DFT-PBEsol run on Fe5Al6 in Immm, +0.5% biaxial strain in the (010) plane finished: density of states within about 0.4 eV of the Fermi level = 0.892 states/eV per atom, spin polarisation near the Fermi level = -42.31 %, largest spin moment on one atom = 1.772 μB, energy relative to the unstrained cell = 0.548 meV/atom, mean in-plane stress, positive in tension = 1.190 GPa
r2SCAN+D3(BJ) run on CFN in I4mm (remark: doubtful) finished: volume = 15.9 Å³/atom
DFT (r2SCAN) run on VPSe in Immm, (001) biaxial strain, ε = +1.5% finished: lattice constant a = 3.423 Å, lattice constant b = 4.792 Å, lattice constant c = 11.59 Å, density = 5.623 g/cm³, mean distance to the nearest neighbour = 2.489 Å, shortest distance from V to its first shell of neighbours = 2.521 Å
DFT-PBEsol run on BaSi₂ in P4₃32, (001) biaxial strain, ε = +1.5% finished: lowest optical phonon at the zone centre (negative if imaginary) = 54.27 cm⁻¹